Calculated properties

- Cu6In in R-3: r2SCAN meta-GGA heat of formation 0.09 eV per atom
- FrBS₂ in R3̄c: r2SCAN+rVV10 heat of formation -1.00 eV per atom
- BiGaAl2Se6 in C2/c: r2SCAN+rVV10 heat of formation -0.72 eV per atom
- Sn(NH₃)₂F₄ in P2₁/c: r2SCAN+rVV10 heat of formation -1.41 eV per atom
- Ta5Nb5W2 in C2/m: r2SCAN meta-GGA heat of formation -0.03 eV per atom
- KZnCrF₆ in P3̄1c: r2SCAN+U heat of formation -2.94 eV per atom
- Na₃TlTh₂Te₆ in C2/m: r2SCAN+rVV10 heat of formation -1.20 eV per atom
- Ti3Ni4In in P4/mmm: r2SCAN meta-GGA heat of formation -0.35 eV per atom